Calculated properties

| crystal | case | theory | remark | minimum Al-Cu internuclear distance [Å] | net atomic charge of the Al solute from Bader analysis [e] | additional expansion perpendicular to the boundary plane vs. the clean boundary [Å] |
|---|---|---|---|---|---|---|
| Al-doped Σ9 (114)[1$\bar{1}$0] symmetric tilt grain boundary in fcc Cu | substituting for Cu, 0.92 solute atoms per nm² | r2SCAN meta-GGA | a lower structure may exist | 2.55 | 1.46 | 0.02 |